Calculated properties

When F incorporated on the Se sublattice in Al₂Cu₂Te₃Se [C2, #5] (in the growth that favours it most) is calculated with r2SCAN+rVV10 with HSE06 band edges, the formation energy for EF in the middle of the band gap is 2.69 eV.
We ran r2SCAN+rVV10 on V7S12 [C2/m] and found that its nearest-neighbour V–S distance is 2.34 angstrom.
When K₄(H₆TeO₆)(P₄O₁₂)·2H₂O(11-2) [C2/c, #15] (outermost layer H (out of H₂O₃), subsurface O (out of K₂HO₂), O, H, K₂HO (out of K₂HO₂), KO₂P, HO₃ (out of H₂O₃) and P) is calculated with r2SCAN, the calculated forbidden gap width at the crystal surface is 4.48 eV.
When Sn incorporated on the Bi sublattice in Bi₂Sr₂O₂Se₃ [C2/m, #12] is calculated with HSE06 (remark: further charges may be stable), the (-/+) CTL above the VBM is 0.53 eV and the (-/+) CTL below the CBM is 1.16 eV.